At the r²SCAN+SOC level, Sc2PdPtZn (space group Cm) (remark: doubtful: it includes the strain energy of another functional's geometry) shows a formation energy referenced to the Immm phases of Sc2Pd2Zn and Sc2Pt2Zn of -9.19 meV atom⁻¹.